First-principles data

Within r2SCAN meta-GGA, Ga2O3 (C2/m) (β-gallia-type structure, axes b < c < a, β = 104°, in shear on (100) along [010], other stresses relaxed) (remark: on a k-mesh that may miss the band edges) is found to have a calculated band-gap energy under 14% shear deformation of 2.60 eV.

Within HSE06 hybrid DFT, free-standing monolayer InSe is found to have a calculated Eg of 2.27 eV.